First-principles data

## half-Heusler TbNiSb (space group F-43m, cubic)
r2SCAN results
remark: signs depend on the cell's orientation
r41^el: 2.88 pm/V

## As2SeS2 (space group P21/c), holes
r²SCAN + spin-orbit coupling results
remark: The undoped crystal's own electrons and holes change the coefficient by 10 μV/K or more up to 10¹⁸ per cm³ at 900 K, and the second set's often at heavier doping and lower temperature too. Those values hang on the gap, and on giving electrons and holes the same relaxation time. r2SCAN usually makes a gap too narrow. HSE06 gives these bands a gap of 1.80 eV
Seebeck coefficient α for a doping density of 1e+18/cm³ at 600 K: 659 μV K⁻¹
Seebeck coefficient α for a doping density of 1e+19/cm³ at 600 K: 462 μV K⁻¹
Seebeck coefficient α for a doping density of 1e+20/cm³ at 600 K: 270 μV K⁻¹
Seebeck coefficient α for a doping density of 1e+21/cm³ at 600 K: 106 μV K⁻¹